DFT results

At the DFT (r2SCAN) level, AgCuCdCl₄ (silver copper cadmium chloride) (space group Imma, No. 74) shows an energy offset between the first and second valence bands of 0.00 eV. At the DFT (r2SCAN) level, Ca₂AlVO₆ (calcium aluminum vanadium oxide) (space group C2/m, No. 12) shows a magnitude of e²qQ/h at the Al site of 0.465 MHz, a highest ν_NQR(Al) of 0.137 MHz, a V_zz(V) of 0.55 ×10²¹ V/m², a V quadrupolar asymmetry parameter η_Q of 0.73, a magnitude of e²qQ/h at the V site of 0.689 MHz and a highest ν_NQR(V) of 0.139 MHz. At the DFT (r2SCAN) level, B2 YCd shows a 4d-projected local density of states at the Fermi level per eV per yttrium atom of 1.30 and a 4d-projected local density of states at the Fermi level per eV per cadmium atom of 0.021. According to DFT (r2SCAN), ordered Ta₂Ge₀.₅Si₀.₅C (space group P-6m2, No. 187) has a minimum tantalum–carbon bond distance d_min of 2.20 Å, a minimum tantalum–silicon bond distance d_min of 2.64 Å and a minimum tantalum–germanium bond distance d_min of 2.69 Å. According to r2SCAN with spin–orbit coupling, NaMgAuTe₂ (sodium magnesium gold telluride) (space group P2/c, No. 13) has a valence-band spin splitting of 0.00 meV, a spin-splitting coefficient α_VB of 0.00 eV Å, a conduction-electron spin splitting of 0.00 meV and a spin-splitting strength α in the conduction band of 0.00 eV Å. At the DFT (r2SCAN) level, intermetallic Pd₁₃Tl₉ (space group P-3m1, No. 164) shows a D(E_F) of 0.30 per eV per atom. According to DFT (r2SCAN), TaNbPt2 (space group Cmmm) has a R at λ = 450 nm of 56 %, a R at λ = 550 nm of 61 %, a R at λ = 633 nm of 63 % and a R at λ = 650 nm of 63 %. At the r2SCAN+U level, Mn₂Nb₂O₇ (manganese niobium oxide) (space group C2/m, No. 12) shows a Pugh's ratio B/G of 3.36, a P-wave velocity V_P of 5.79 km/s, a speed of sound (transverse waves) of 2.67 km/s, a Debye-averaged speed of sound of 3.01 km/s, a Debye temperature of 370 K and a minimum lattice contribution to the thermal conductivity of 1.1 W/(m·K). According to r2SCAN shifted to the HSE06 gap, NpO(PO₄) (space group Pnma, No. 62) has an absorption threshold for vertical transitions at α = 1 μm⁻¹ of 3.32 eV, a calculated E_onset − E_g of 0.04 eV, an absorption threshold for vertical transitions at α = 10 μm⁻¹ of 4.53 eV, an α_dir(589 nm) of 0.00 per μm and an ideal solar cell efficiency for a 0.5 μm thick absorber with direct absorption only of 1.6 %. At the DFT (r2SCAN) level, Ca₂HfPt₇As₃ (calcium hafnium platinum arsenide) (space group I-4m2, No. 119) shows an ω_p of 2.82 eV, an rms electron group velocity at E_F of 4.39 ×10⁵ m/s, a ρ·λ of 28.9 ×10⁻¹⁶ Ω m², a minimum plasma frequency of 2.36 eV, a maximum plasma frequency of 3.02 eV and a figure of merit ρλ along the optimal transport axis of 24.6 ×10⁻¹⁶ Ω m². According to DFT (r2SCAN), NaBaLaH₆ (sodium barium lanthanum hydride) (space group P3, No. 143) has an energy offset between the first and second valence bands of 0.00 eV. At the DFT (r2SCAN) level, CaTiSb(PO₄)₃ (space group R3c, No. 161) shows a ⟨q_Bader⟩(Ca) of 1.69 e, a ⟨q_Bader⟩(Ti) of 2.44 e, a ⟨q_Bader⟩(Sb) of 2.12 e, a ⟨q_Bader⟩(P) of 3.89 e and a ⟨q_Bader⟩(O) of -1.49 e.